DFT results

* Ge (Fd-3m), ordered alloy with Ti on 1 of 16 Ge sites, neutral Ge15Ti cell of symmetry F-43m, in tension along [111], other stresses relaxed: r2SCAN distance between the Ge-Ge neighbours that the load stretches most (at 0% tensile strain) 2.480 Å, distance between the Ge-Ge neighbours that the load stretches most (at 1% tensile strain) 2.496 Å, distance between the Ge-Ge neighbours that the load stretches most (at 2.5% tensile strain) 2.523 Å, distance between the Ge-Ge neighbours that the load stretches most (at 5% tensile strain) 2.570 Å, distance between the Ge-Ge neighbours that the load stretches most (at 7.5% tensile strain) 2.623 Å, distance between the Ge-Ge neighbours that the load stretches most (at 10% tensile strain) 2.683 Å